DFT results

ordered BaZr₀.₅Ti₀.₅N₂ (P4mm, #99) (+2.4% biaxial (001) strain at constant perpendicular cell length) was studied in HSE06, where its mean distance to the nearest neighbour equals 2.209 Å, its shortest distance from Ba to its first shell of neighbours equals 2.858 Å and its longest distance from Ba to its first shell of neighbours equals 3.523 Å.